DFT results

Crystal, Case, Theory, Remark, Bader charge on C at the site of attack [e], "Bader charge, other C of the double bond [e]"
hydrogenated a-C containing 36 atom % H (C96H54 supercell), "reaction C=C + NH3 → C(NH2)-CH of one molecule with one C=C bond, at one 1.35 Å bond picked as typical, with the attacked C bonded to 3 C, and the double bond's other C to 1 H and 2 C at angles of 120° and 124° to the bond, before the molecule comes", r2SCAN+rVV10, the glass is a bond-switching model, -0.13, 0.10